diffusion of the pair of substitutional C and a vacancy on N sites along the Σ13 (510)[001] symmetric tilt grain boundary in rock-salt TiN by RPBE (remark: not checked against measurements) → migration energy barrier in the [001] direction 2.52 eV, migration energy barrier in the [1-50] direction 3.60 eV, lowest-direction migration energy relative to bulk -1.61 eV, migration barrier in the easiest direction minus the bulk's, plus the segregation energy -1.73 eV
diffusion of the pair of substitutional Sb and a vacancy on Si sites along the (011) twin boundary in MnP-type NiSi by RPBE (remark: not checked against measurements) → migration energy barrier in the [100] direction 1.46 eV, migration energy barrier in the [01-1] direction 1.46 eV, lowest-direction migration energy relative to bulk 0.08 eV, migration barrier in the easiest direction minus the bulk's, plus the segregation energy -0.16 eV
AlTa2C (P63/mmc), Si diffusion via vacancies, substitutional on the Al site, paired with V_Al by optB86b-vdW on r2SCAN geometries (remark: not checked against measurements; activation energies built on it missed their lab check) → migration barrier within the (001) plane 0.70 eV, highest transition-state energy among the impurity hops, referenced to the ground-state impurity–vacancy complex 0.50 eV
WC (P-6m2), Cd migration by the vacancy mechanism, on C's site, paired with a vacancy of C by RPBE on r2SCAN geometries (remark: not checked against measurements; an upper bound; activation energies built on it missed their lab check) → migration barrier within the (001) plane 3.00 eV, upper bound on the migration barrier for three-dimensional diffusion 4.62 eV, highest transition-state energy among the impurity hops, referenced to the ground-state impurity–vacancy complex 1.63 eV